| compound | system | functional | remark | result |
|---|---|---|---|---|
| Ga2O3 in the amorphous phase | Ga atom (bonded to 5 O; 3.67 Å from the defect) at an O vacancy (charge +2; the missing O was bonded to 3 Ga; nearest metals Ga at 1.9 Å, Ga at 2.2 Å, Ga at 2.9 Å, Ga at 3.0 Å and Ga at 3.2 Å) | r²SCAN | such values missed their lab check; a learned potential made the glass; includes a lasting rearrangement of the glass | C_Q(⁷¹Ga) -10.7 MHz; η (EFG) 0.56 |
| reaction 1/4 [CuCl]4(g) + 1/2 HCOOH(g) → Cu(s) + 1/2 CO2(g) + HCl(g) | - | ωB97M(2) with measured sublimation enthalpies | the same calculation in ωB97M-V missed its lab check | ΔHr at 298 K 0.15 eV |